elementary step CH2CCH2* + * → CH2CCH* + H* on Ru(0001)
functional: harmonic transition-state theory on rev-vdW-DF2
remark: this method missed its lab check on barriers
decadic logarithm of the forward rate coefficient in s⁻¹ at 200 °C: 9.6
decadic logarithm of the forward rate coefficient in s⁻¹ at 300 °C: 10.2
decadic logarithm of the forward rate coefficient in s⁻¹ at 400 °C: 10.7
log10 of the reverse rate constant in s⁻¹ at 300 °C, per site at unit coverages: 4.9
base-10 logarithm of the reactive sticking coefficient at 300 °C: 0.0

reaction Pt(CH3)3(Cp)* → Pt(CH3)3* + (Cp)* on Si-terminated PtSi(011) (axes b < a < c)
functional: harmonic transition-state theory on RPBE//rev-vdW-DF2
remark: the path may rise further; only an estimate, as no saddle converged; the reactant is unbound in this method, so this means little
decadic logarithm of the forward rate coefficient in s⁻¹ at 200 °C: 6.2
decadic logarithm of the forward rate coefficient in s⁻¹ at 300 °C: 7.4
decadic logarithm of the forward rate coefficient in s⁻¹ at 400 °C: 8.3